single tungsten vacancy in a freestanding 2H-WSe$_2$ monolayer at a biaxial tensile strain of 2% by r²SCAN+rVV10 -> charge state with the lowest formation energy at midgap E$_F$ 0.00 e